Computed values

compound & space group & system & theory & remark & result \\
\hline
triclinic InScK$_{2}$I$_{4}$Br$_{2}$ & P$\bar{1}$ & - & HSE06 & - & calculated band gap 2.87 eV \\
Ti2InAl & I-4m2 & - & mBEEF & - & density of states within about 0.2 eV of the Fermi level 0.465 states/eV per atom; mean Fermi velocity 2.684 10⁵ m/s \\
tetragonal GaBP$_{2}$ & P$\bar{4}$m2 & - & rSCAN & - & electron effective mass 0.26 m_e \\
monoclinic ordered Bi$_{2}$Se$_{0.5}$Te$_{2.5}$ & C2/m & - & evGW0@r2SCAN & - & calculated band gap 0.66 eV \\
orthorhombic ordered Ge$_{0.5}$Si$_{2.5}$C & Pmm2 & - & PBEsol & - & density of states within about 0.2 eV of the Fermi level 0.123 states/eV per atom \\
trigonal SnPb$_{2}$SSe$_{2}$ & P$\bar{3}$m1 & under biaxial strain of -2% in the (10$\bar{1}$0) plane & PBEsol & without LO-TO splitting & highest zone-center phonon 208 cm-1 \\
rhombohedral Cd$_{3}$Mg$_{2}$S$_{3}$Te$_{2}$ & R3m & +1.6% uniaxial deformation along [11$\bar{2}$0], cell otherwise fixed & r2SCAN & - & lowest optical phonon at the zone centre (negative if imaginary) 25.99 cm⁻¹ \\
TaAgCu4 & F-43m & - & r2SCAN & - & density 11.41 g/cm³; mean distance to the nearest neighbour 2.546 Å; lattice constant a 6.812 Å; mean distance from the Ta site to its 16 nearest neighbours 2.855 Å \\
monoclinic WNbTa$_{4}$ & C2/m & under biaxial strain of +1.6% in the (010) plane & PET-OMAD-S (machine-learned potential) & - & lowest optical phonon at the zone centre (negative if imaginary) 95.36 cm⁻¹ \\
SnGe2 & Imm2 & - & r2SCAN & - & lattice constant a 4.225 Å; lattice constant b 12.68 Å; lattice constant c 5.985 Å; density 5.469 g/cm³; mean distance to the nearest neighbour 2.528 Å \\
tetragonal Zn$_{2}$SnGeBi$_{4}$ & I$\bar{4}$ & - & optB86b-vdW & - & density of states within about 0.2 eV of the Fermi level 0.126 states/eV per atom \\
monoclinic Zn$_{2}$SrK$_{2}$S$_{4}$ & C2/m & - & PBEsol & - & hole mass (harmonic mean over directions) 0.880 m_e; shear modulus (Hill average) 14.39 GPa; Young's modulus (Hill average) 36.15 GPa; Poisson's ratio (Hill average) 0.256; longitudinal speed of sound in a polycrystal 3.725 km/s \\
ThCr2Si2-type Pd$_{2}$LaAs$_{2}$ & - & - & WC & - & density of states within about 0.2 eV of the Fermi level 0.336 states/eV per atom \\
rhombohedral BiGaMg$_{2}$O$_{6}$ & R3 & under biaxial strain of -3% in the (10$\bar{1}$0) plane & r2SCAN & - & lowest optical phonon at the zone centre (negative if imaginary) 184.5 cm⁻¹; mean electronic relative permittivity 4.492; long-wavelength refractive index (mean over directions) 2.119 \\
orthorhombic Al$_{2}$B$_{4}$N$_{3}$P$_{3}$ & C222 & -1.5% uniaxial deformation along [100] & r2SCAN & - & volume 10.2 Å³/atom \\
hexagonal ordered Li$_{3}$As$_{0.5}$Sb$_{0.5}$ & P$\bar{6}$m2 & - & HSE12s & - & calculated smallest direct gap 2.209 eV; hole mass (harmonic mean over directions) 0.412 m_e \\
monoclinic AuAgCl$_{4}$ & C2/c & under biaxial strain of -2% in the (001) plane & PET-OMAD-S+D3(BJ) (machine-learned potential) & - & lowest optical phonon at the zone centre (negative if imaginary) 28.15 cm⁻¹ \\
NaLiSeO4 & I-4 & - & SevenNet-l3i5 (machine-learned potential) & - & bulk modulus 31 GPa \\
rhombohedral Sn$_{2}$ScLiO$_{6}$ & R3 & - & r2SCAN+rVV10 & - & volume 11.4 Å³/atom \\
orthorhombic Zr$_{2}$CaSrO$_{6}$ & Pmc2$_{1}$ & - & HSE06 & - & formation energy -3.41 eV/atom \\
cubic TiNH & F$\bar{4}$3m & using the ZrNH cell parameters & B1WC & without LO-TO splitting & highest zone-center phonon 861 cm-1 \\
rhombohedral Ir$_{3}$CoSb$_{4}$Se$_{4}$ & R3 & - & r2SCAN+rVV10 & - & formation energy -0.48 eV/atom \\
thortveitite-type Sc2Ge2O7 & C2/m & +1.5% biaxial strain in the (100) plane & r2SCAN & - & volume 12.7 Å³/atom \\
Rh2ZnGe & P4/mmm & - & HSE06 & - & lowest optical phonon at the zone centre (negative if imaginary) 90.95 cm⁻¹ \\